Calculated properties

With r²SCAN, we obtain for Hf2Pd2Zn3 (C2/m) a bulk resistivity times mean free path along the axis where the product is largest of 20.5 ×10⁻¹⁶ Ω m².